Calculated properties

At the r2SCAN with a full core hole level, an O atom (neighbours Ga at 1.86 Å (which has 4 O), Zn at 2.00 Å (3 O), Zn at 2.06 Å (4 O), In at 2.32 Å (6 O)) in underdense amorphous InGaZnO4 of density 4.75 g/cm³ (defect-free, quenched sample 8, 1 eV broadening, energy scale calibrated to ZnO's measured peak) (remark: such values missed their lab check; a learned potential made the glass) shows an onset of the O K-edge absorption (where the cross-section reaches 0.25 Mb) of 532.05 eV, a centroid of the O K-edge absorption (over 528 to 548 eV) of 538.48 eV, a peak energy of the O K-edge absorption (1st of 2 peaks) of 533.8 eV and a peak energy of the O K-edge absorption (2nd of 2 peaks) of 537.8 eV.
According to RPBE//rev-vdW-DF2, SiCl4(ads) → SiCl3(ads) + Cl(ads) on acac-precovered (1.9 nm⁻²) Ni/Si-terminated NiSi(111) (1.54 nm² cell, acac: acetylacetonate) (remark: the barrier may be too low, as DFT didn't follow the whole path; the reactant is unbound in this method, so this means little) has an activation barrier from the adsorbed reactant of 0.85 eV.
According to RPBE//rev-vdW-DF2, the reaction Ru(dmbd)(CO)3* → Ru(CH3C(CH)C(CH2)CH3)(CO)3* + H* on Al/Ru-terminated RuAl(110) (dmbd: 2,3-dimethylbutadiene) has an activation barrier from the adsorbed reactant of 0.31 eV and an energy of the transition state relative to the gas-phase reactant of -0.11 eV.
According to PBE0-D3(BJ) on r2SCAN+rVV10 geometries, the reaction Mg-O + NH3 → Mg-NH2 + H-O of one molecule with one Mg-O bond in non-crystalline CaMgSi2O6 (at one 2.1 Å bond picked for a low transition state, with the attacked Mg bonded to 5 O, and the leaving O to 1 Si, 2 Mg and 1 Ca at angles of 94°, 96° and 163° to the bond) (remark: the same calculation in r2SCAN+rVV10 missed its lab check on reaction energies; a learned potential made the glass; other bonds change too; the search is unsure in glasses with a metal) has a reaction energy (from the free gas and the empty glass, negative if favourable) of 0.35 eV.
According to HSE06, a pair made of Al-site Mg and Al-site Si in theta-aluminum(III) oxide (in its lowest form at each charge) (remark: not checked against measurements) has a change in formation energy at a hydrostatic volume change of -1.5% (charge 0) of 58 meV, a change in formation energy at a hydrostatic volume change of +1.5% (charge 0) of -60 meV, a change in formation energy at -2% biaxial strain in the (001) plane (charge 0) of 176 meV, a change in formation energy at +2% biaxial strain in the (001) plane (charge 0) of -187 meV, a change in formation energy at -1% strain under uniaxial stress along [100] (charge 0) of 30 meV and a change in formation energy at +1% strain under uniaxial stress along [100] (charge 0) of -31 meV.
At the RPBE ΔSCF on r2SCAN+rVV10 geometries level, an N atom (bonded to 3 Co of the surface) of adsorbed atomic N on uncovered (0001) face of cobalt (coverage 1.19 per nm²) (remark: not checked against measurements) shows a core-level N 1s binding-energy shift (relative to N bonded to 3 H in gaseous NH3, after adding the adsorbate-free surface's work function) of -4.22 eV.
According to transition-state theory on RPBE//r2SCAN+rVV10, the reaction O-Ni(acac)* + H2O → O-Ni(OH)* + Hacac (co-reactant's ligand exchange; following O-H* + Ni(acac)2 → O-Ni(acac)* + Hacac; the grafted Ni is bonded to one O and one OH of the surface) on α-cristobalite SiO2(101) terminated by 4.9 non-geminal single silanol groups per nm² (1.63 nm² cell) (remark: r2SCAN+rVV10 missed its lab check on barriers; the saddle may be that of another motion) has a log10 of the rate of crossing the barrier in s⁻¹ (from the gas at 1 Torr, per free site, 100 °C) of -18.2, a log10 of the rate of crossing the barrier in s⁻¹ (from the gas at 1 Torr, per free site, 200 °C) of -13.9, a log10 of the rate of crossing the barrier in s⁻¹ (from the gas at 1 Torr, per free site, 300 °C) of -11.1, a log10 of the rate of crossing the barrier in s⁻¹ (from the gas at 1 Torr, per free site, 400 °C) of -9.1 and a log10 of the rate constant of crossing the barrier in s⁻¹ (from the adsorbed state, 100 °C) of -9.4.
According to r2SCAN, a Ga atom (bonded to 4 O; 3.43 Å from the defect) at an O vacancy (charge 0; the missing O was bonded to 3 Ga; nearest metals Ga at 1.7 Å, Ga at 2.2 Å, Ga at 2.2 Å, Ga at 3.4 Å and Ga at 3.5 Å) in amorphous oxide of In and Ga in the atomic ratio 1:5 (remark: such values missed their lab check; a learned potential made the glass; includes a lasting rearrangement of the glass; the sign means little, as η is near 1) has a quadrupole coupling C_Q of ⁷¹Ga of -13.7 MHz and a field-gradient asymmetry η of 0.90.
At the r2SCAN level, a free-standing 3.03 nm thick (111) film of AlOs [Pm-3m] (35 atomic layers, both faces Al-terminated, 300 K, current along [10-1], by projection on atomic spheres) shows a share of the ballistic conductance (layer 25 from the top, Al) of 0.2 %, a share of the ballistic conductance (layer 26 from the top, Os) of 5.4 %, a share of the ballistic conductance (layer 27 from the top, Al) of 0.1 %, a share of the ballistic conductance (layer 28 from the top, Os) of 5.3 %, a share of the ballistic conductance (layer 29 from the top, Al) of 0.1 % and a share of the ballistic conductance (layer 30 from the top, Os) of 5.5 %.
According to r2SCAN, an O atom (neighbours Zn at 1.88 Å (which has 3 O), In at 2.06 Å (4 O), In at 2.12 Å (5 O); 2.43 Å from the defect) at an O vacancy (charge +2; the missing O was bonded to 3 In and 1 Ga; nearest metals In at 2.4 Å, In at 2.5 Å, Ga at 2.6 Å, In at 2.8 Å and Zn at 3.4 Å) in a-InGaZnO (In:Ga:Zn = 5:1:6) (remark: not checked against measurements; a learned potential made the glass; without the cell's charged background, about 0.2 eV higher per unit of positive charge; with the core hole its sign may differ) has an initial-state O 1s binding-energy shift (relative to its element's mean in the defect-free film) of 0.28 eV and an initial-state O 1s binding-energy shift (relative to the same atom without the defect) of 0.68 eV.
At the r2SCAN+rVV10 level, the etch step HBr(g) → Br (on 2 La) + H (on 1 OH) (HBr splitting its H-Br bond, starting over La and O) on hydroxylated hexagonal La2O3(0001), with 10.0 OH per nm² (1.20 nm² cell) (remark: the surface has many forms, and lower ones may exist; the surface is metastable, as it has a lower form) shows a highest occupied level of the slab (before the step, relative to vacuum) of -4.61 eV, a lowest unoccupied level of the slab (before the step, relative to vacuum) of -0.85 eV and a change in the cell's outward dipole (with the products adsorbed, from the surface before the step) of -0.66 e Å.
According to r2SCAN, an O atom (bonded to 2 In and 2 Zn; 2.51 Å from the defect) at an O vacancy with one H 2.4 Å away (charge -1; as H on metal; the missing O was bonded to 2 In, 1 Ga and 1 Zn; the metals nearest to the vacant site are In at 1.5 Å, In at 1.8 Å, Zn at 2.6 Å, Ga at 2.9 Å and Zn at 3.7 Å) in a-InGaZnO (In:Ga:Zn = 5:1:3) (remark: not checked against measurements; a learned potential made the glass; it may ionize in a larger cell; metals trap two of the electrons, and in HSE06 such forms are almost never as stable as charge +1; without the cell's charged background, about 0.2 eV higher per unit of positive charge; with the core hole its sign may differ) has an initial-state O 1s binding-energy shift (relative to its element's mean in the defect-free film) of 0.24 eV and an initial-state O 1s binding-energy shift (relative to the same atom without the defect) of -0.12 eV.
At the r2SCAN+rVV10 on rev-vdW-DF2 geometries level, an ordered monolayer of the carboxylic acid C12H22O2 (R-COOH → RCOO* + H*, R = undec-10-enyl, H* on a surface anion) on clean rutile TiO2 (110) surface (2.61 molecules per nm², 1 per cell) (remark: this kind of calculation missed its lab check; sensitive to the slab's thickness; such changes were mostly too negative) shows a change in work function on coating (the step in the vacuum level, with no band bending) of -1.45 eV.
According to ωB97M-V/SMD//B3LYP-D4, the aqueous cleavage of the Si-N bond of Si(OPO(OH)2)(OH)2-NHSiH3 (a cluster model of nitride in phosphoric acid) by HF with HCl (3 further explicit waters, etchant at 1 mol/L, its parts already together, associative path) (remark: this method missed its lab check; ωB97M-V's Si-N barriers are far below those from measured etch rates) has a gas-phase electronic part of the Gibbs energy barrier at 25 °C of 25.4 kJ/mol, a continuum solvation part of the Gibbs energy barrier at 25 °C of -0.3 kJ/mol, a zero-point part of the Gibbs energy barrier at 25 °C of -4.8 kJ/mol, a thermal enthalpy part of the Gibbs energy barrier at 25 °C of 0.1 kJ/mol and an entropic (-TΔS) part of the Gibbs energy barrier at 25 °C of -1.1 kJ/mol.
According to HSE06, Zn-site Re in ZnMgO2 [Pmc21] (an ordered alloy, with the pure elements as reservoirs) (remark: a hybrid suits this metal reservoir poorly; not checked against measurements) has a formation energy with Fermi level at valence band top (charge 0) of 5.39 eV.
At the rev-vdW-DF2 level, an ordered monolayer of the alcohol C18H38O (R-OH → RO* + ½ H2, R = octadecyl) on clean Rh(111) single-crystal surface (4.02 molecules per nm², 1 per cell) (remark: not checked against measurements) shows a reaction energy per molecule (from the uncoated surface and the gas, negative if favourable) of -1.85 eV, a reaction energy per area (from the uncoated surface and the gas, negative if favourable) of -7.4 eV/nm² and a work function of the uncoated surface of 5.49 eV.
According to HSE06-D3(BJ)//r2SCAN+rVV10 with a ωB97M-V cluster correction, the etch step (*Ge)(*GeH)GeF2 + HF(g) + HF(g) → (*GeH)GeF3 + *GeH + HF(g) (HF breaking the Ge-Ge back bond, with a second HF as the proton's relay; once the site has reacted with 1 HF) on Ge(110), with one H on each top Ge atom (1.36 nm² cell) (remark: not checked against measurements) has a co-adsorption energy of both molecules before reaction (negative if bound) of -0.74 eV, a reaction energy (from the separated reactants to the separated products) of -0.58 eV, a reaction energy (from the separated reactants to the adsorbed products, before desorption) of -0.89 eV and a desorption energy of the gaseous product of 0.31 eV.
According to rev-vdW-DF2, (CH3)3CNH2(ads) → (CH3)3CNH(ads) + H(ads) on Mo(110) at a PhEt precoverage of 1.7 nm⁻² (1.75 nm² cell, PhEt: ethylbenzene) (remark: this method missed its lab check on clean surfaces' barriers; the barrier may be too high, as the path starts above the reactants' lowest state; the layer rearranges into a higher form than its reference, and a lower one may exist; the search may have missed a lower arrangement of the layer) has an activation barrier from the adsorbed reactant of 0.92 eV.
At the level of a mean-field microkinetic model on optB88-vdW//rev-vdW-DF2 (worse than guessing on published processes), MeCpPtMe3/H2 thermal ALD of Pt on Pt(111) (doses: 10 Pa for 2 s then 100 Pa for 10 s, with 5 s purges) (remark: this model missed its lab check; the model has no sink for the precursor's carbon, so any that stays limits growth; self-limited growth, with solid C favoured) shows a net Pt growth per cycle (400 °C) of 0.79 atoms/nm².
According to rev-vdW-DF2, cyclic C(CH3)CH2CH2CH2CH2 adsorbed on the Si-terminated HfSi(210) surface (lattice parameters b < c < a) has a shortest bond from adsorbate C to surface Hf of 2.76 Å, a shortest bond from adsorbate C to surface Si of 2.01 Å and a longest C-C bond length within the adsorbate of 1.55 Å.
At the DD-RSH-CAM level, Na on Al's site in Ga3AlP4 [P-43m] (an ordered alloy) (remark: this charge state isn't settled) shows a distance from the Na atom to its nearest neighbour, Ga (charge +4) of 2.52 Å, a displacement of the Na atom from the lattice site (charge +4) of 2.44 Å, a distance from the Na atom to its nearest neighbour, P (charge 0) of 2.61 Å, a displacement of the Na atom from the lattice site (charge 0) of 0.34 Å, a distance from the Na atom to its nearest neighbour, P (charge -1) of 2.56 Å and a displacement of the Na atom from the lattice site (charge -1) of 0.24 Å.
At the r2SCAN on a learned potential's geometries level, an extra He atom in amorphous Ta4N5 (mean over cells) (remark: a learned potential made the glass; too high, as those sites weren't relaxed in DFT) shows a median energy of its other sites above the most stable of 1.90 eV.
According to PBEsol ΔSCF on r2SCAN+rVV10 geometries, a C atom (in C6H18N3Sn; bonded to 3 H and N; one of 6 alike) of the adsorbed product of the step O-H* + Sn(NMe2)4 → O-Sn(NMe2)3* + HNMe2 on (111) facet of In2O3 in the bixbyite structure, hydroxylated to 3.4 bridging OH per nm² (coverage 0.56 per nm²) (remark: not checked against measurements; the product may have lower forms) has a core-level C 1s binding-energy shift (relative to C bonded to 3 H and N in gaseous Sn(NMe2)4) of -0.96 eV.
At the r2SCAN level, an O atom (of a hydroxyl; neighbours Ga at 1.87 Å (which has 4 O), Ga at 2.20 Å (5 O), Ga at 2.31 Å (5 O); H at 1.008 Å; 1.01 Å from the defect) at interstitial H (charge +1; as a hydroxyl; nearest metals Ga at 2.2 Å, Ga at 2.4 Å, Ga at 2.7 Å, Ga at 2.7 Å and Ga at 2.8 Å) in amorphous In-Ga oxide (In:Ga = 1:2) (remark: such values missed their lab check; a learned potential made the glass; includes a lasting rearrangement of the glass; the sign means little, as η is near 1) shows a quadrupole coupling C_Q of ¹⁷O of 4.47 MHz and a field-gradient asymmetry η of 0.82.
At the TASK level, an O vacancy with added S near the interface of amorphous HfO2 on amorphous InGa3Zn2O8 (0.7 Å into the amorphous InGa3Zn2O8 from interface 1) (remark: one site in one model; shallow levels aren't counted; includes a wider rearrangement of the stack; a more oxidized form may be more stable) shows a stable charge with the Fermi level at the VBM of amorphous InGa3Zn2O8 of 6 e.
According to HSE06 ΔSCF on r2SCAN geometries, a pair made of O-site N and Si on the Hf site in zircon-type hafnium(IV) silicate (charge +3, atom: Si with 4 O at 1.65 to 1.98 Å and 1 N at 1.85 Å, part of the defect) (remark: such values missed their lab check; the frozen core may make Si's shifts 10 to 20% too large) has a core-level Si 2p binding-energy shift (relative to the perfect crystal) of 2.59 eV.
At the r2SCAN+rVV10 on r2SCAN geometries level, the recoil ejection of SiF(NH2) from the surface of NH2/NH-terminated a-Si3N4, reconstructed, then dosed with HF at 3.4 nm⁻² (kick along the outward normal to the group SiF(NH2) as a whole, which has 2 Si-N bonds to the surface and whose Si lies 2.02 Å below the highest atom, 1.16 nm² cell at 0 K) (remark: not checked against measurements; a learned potential made the glass) shows a frozen-atom removal energy (to take neutral SiF(NH2) far away with every atom frozen) of 8.89 eV.
At the binary-encounter-Bethe (BEB) theory on G0W0 levels//ωB97X-D3(BJ) level, gaseous CrO2(OEt)2 (name: diethoxodioxochromium) (remark: not checked against measurements) shows a total electron-impact ionization cross section at 12 eV of 0.237 Å², a total electron-impact ionization cross section at 15 eV of 1.77 Å², a total electron-impact ionization cross section at 20 eV of 6.02 Å², a total electron-impact ionization cross section at 30 eV of 12.6 Å², a total electron-impact ionization cross section at 50 eV of 18.9 Å² and a total electron-impact ionization cross section at 70 eV of 20.8 Å².
According to DD-PBE0 on HSE06 geometries, Cd on a lattice site in diamond (carbon) (charge -1, spin 1/2, about C3v symmetry, nucleus: C with 4 C at 1.52 to 1.54 Å, 3.67 Å from the atom with the most spin, mean of 3 alike) has an isotropic ¹³C hyperfine coupling a of 6.49 MHz, an axial ¹³C hyperfine coupling b (A∥ = a + 2b) of 1.28 MHz and a net spin on the atom (in its Voronoi cell) of 0.008 electrons.
At the HSE06 ΔSCF on r2SCAN+rVV10 geometries level, a surface Hf atom (bonded to 4 O and 2 H; 0.8 Å below the adsorbate-free surface's top heavy atom) beside reacted SiHMe3 (split into C3H9Si (on Hf and O) and H (on Hf)) on clean m-HfO2(001) (coverage 0.95 per nm²) (remark: its lab check passed, but had no case like this; the surface is metastable, as it has a lower form; its calibration, in a metal, may not carry over; other products may be lower; less sure for a transition metal in a compound) shows a core-level Hf 4f7/2 binding energy (from the vacuum level of the adsorbate-free surface, calibrated to one measured line) of 22.09 eV.
According to r2SCAN+rVV10 + transition-state theory with a kT/h prefactor, a regular Si-O bond near the interface of HfO2/SiO2 on Si(110) (1.0 Å into the amorphous SiO2 from interface 1, the upper (110) face of Si against SiO2, total charge 0, reaction: among the atoms of Si-O + H2, a step that breaks H-H and forms O-H and Si-H) (remark: one path at one site in one model; a more direct path may be much lower; may include a change elsewhere in the stack; the reactants have a lower arrangement; not checked against measurements) has a log10 of the zero-point-corrected forward rate per second (at 125 °C) of -5.0 and a log10 of the zero-point-corrected forward rate per second (at 400 °C) of 2.6.
According to PBEsol, the band of the antisymmetric deformation of CH3 bonded to three Ru (the lower in wavenumber of 2 such; one mode per cell) at the reacting site before the step Me* + H* → CH4 (earlier: CH4 dissociates at a bond to H) on uncovered (0001) face of ruthenium (1.0 nm² cell) (remark: not checked against measurements) has an infrared intensity (per cell, field normal to the surface) of 0.4 km/mol.